Simulation summary

- Mg30NiMnO32 (P4/mmm): r2SCAN+U shifted to the HSE06 gap onset of direct absorption at 1 per μm 4.25 eV, computed onset above band gap 0.04 eV, onset of direct absorption at 10 per μm 6.99 eV, direct absorption at 589 nm 0.00 per μm, efficiency of an ideal solar cell 0.5 μm thick by direct absorption 0.0 %